Computed values

formula	space group	system	method	remark	net magnetization [μB/atom]	observed
Ni3Fe	Pmmn, no. 59	-	PW91	-	1.13	Ni3Fe (Cu3Au type, Pm-3m): saturation moment per atom 1.2 μB (0 K, ordered state)
AgCo2	P-3m1, no. 164	lattice fixed to that of RhCo2	DFT-PBE	-	1.09	-
VSeTe	P-6m2	-	DFT-PBE	-	0.29	-
RbCuAlN2	P-4m2, no. 115	+0.5% (001) biaxial strain	DFT-PBEsol	-	0.12	-
V4CN3	Cmmm, no. 65	lattice fixed to that of Nb4CN3	DFT-PBE	doubtful	0.13	-
WTiV2O8	C2/m	-	LAK	-	0.33	-
Ni	Im-3m	-	DFT-PBEsol	-	0.52	Ni (bcc, Im-3m): saturation moment per atom 0.52 μB (film under 3.5 nm thick on GaAs(001))
Cu2CoGeS4	I-42m, no. 121	-	DFT-PBE	not the ground state	0.33	-
Ca2PdVO5	P-1	-	PBE+U	-	0.06	-
Mn2SnS4	Cmmm	+2.4% biaxial strain in the (001) plane, other dimensions held	WC	-	0.00	-
AlCo	Pm-3m, no. 221	lattice fixed to that of HfCo	DFT-PBEsol	-	0.07	-
La2FeAlO6	Fm-3m, no. 225	P = 3 GPa	DFT-PBEsol	doubtful: the cells may be in different spin or electronic states, so their differences needn't come from the stated change	0.33	-
MoTa2VO8	Cm, no. 8	-0.5% (001) biaxial strain	revPBE	-	0.25	-
Rb2V2Ga2O7	Imm2	-	DFT-r2SCAN	-	0.00	-
Ni5Pd3	I4/mmm, no. 139	-1% (001) biaxial strain	DFT-PBEsol	-	0.58	-
1T-VTe2	P-3m1	-	DFT-HSE06	-	0.51	-
WMo2VS8	P3m1, no. 156	-	DFT-r2SCAN	-	0.08	-
Mn3FeF8	P2/m, no. 10	-	PBE+U	-	0.08	-
MnFe2Ni3	P2/m, no. 10	-	DFT (LDA)	-	1.61	-
Li2AgVO4	Pmn2_1, no. 31	-	DFT-r2SCAN	-	0.00	-
Fe2Co2PtNi	P4mm, no. 99	+1.2% (001) biaxial strain	DFT-PBE	-	1.66	-
Yb3YNi4Sb4	P-43m, no. 215	P = 12 GPa	DFT-r2SCAN	-	0.15	-
CaCr3Ti4O12	Im-3, no. 204	-	DFT-r2SCAN	-	0.60	-
HfNiGe	F-43m, no. 216	lattice fixed to that of HfNiSn	DFT-PBE	-	0.00	-
B2 CoFe	-	-2.4% (001) biaxial strain	DFT-PBEsol	-	2.20	unstrained CoFe (Pm-3m): saturation moment per atom 2.4 μB (nearly complete atomic order)
MgFe2B2	I4/mmm, no. 139	lattice fixed to that of LuFe2B2	r²SCAN+rVV10	-	0.67	-
AgCrSeTe	R3m, no. 160	-	RPBE	-	0.75	-
NaMnTlO3	Fddd	-	PBE+U	-	0.00	-
NiPd	R-3m	-	PW91	-	0.50	-
CoPtNi	Imm2, no. 44	+2% biaxial strain in (001), no Poisson relaxation	DFT-PBEsol	-	0.97	-
TaMoCo4Ni2	Amm2, no. 38	-	DFT (LDA)	-	0.07	-
KFeSe2	C2/c, no. 15	-1.5% (001) biaxial strain	DFT-PBEsol	-	0.00	-